Simulation summary

## trigonal NbTaSi3C5 (P3m1, no. 156), at a pressure of 6 GPa
hybrid DFT (HSE06) results
remark: doubtful: the average over energy may be far from the value at the Fermi level itself, and can even change the other way
mean density of states in a window of roughly ±0.2 eV centred on E_F: 0.255 states/eV per atom

## Li2AuSi (F-43m)
optB88-vdW results
mean density of states in a window of roughly ±0.2 eV centred on E_F: 0.263 states/eV per atom
⟨v_F⟩: 9.428 10⁵ m/s

## cubic PtSb2 (Fm-3m, no. 225)
DFT (r2SCAN) results
mean density of states in a window of roughly ±0.2 eV centred on E_F: 0.316 states/eV per atom
⟨v_F⟩: 7.350 10⁵ m/s

## cubic Zn2Ca (Fd-3m, no. 227)
hybrid DFT (HSE06) results
mean density of states in a window of roughly ±0.2 eV centred on E_F: 0.445 states/eV per atom

## orthorhombic AlCuNi2 (Pmmm, no. 47)
hybrid DFT (HSE06) results
mean density of states in a window of roughly ±0.2 eV centred on E_F: 0.229 states/eV per atom
⟨v_F⟩: 7.958 10⁵ m/s

## rhombohedral MoNa2Br6 (R-3, no. 148), -1.5% uniaxial deformation along [11-20]
DFT (r2SCAN) results
mean density of states in a window of roughly ±0.2 eV centred on E_F: 0.382 states/eV per atom
spin polarisation in the vicinity of the Fermi level: 100 %
largest atomic spin magnetic moment: 1.685 μ_B

## AlB2-type TiB2, -1.5% uniaxial deformation along [11-20]
MS1 results
mean density of states in a window of roughly ±0.2 eV centred on E_F: 0.133 states/eV per atom
ΔE vs. the undeformed cell: 4.012 meV/atom
uniaxial stress (tension positive): -9.997 GPa

## CdPtSn2O6 (Cmmm), at 6 GPa
DFT-PBEsol results
mean density of states in a window of roughly ±0.2 eV centred on E_F: 0.068 states/eV per atom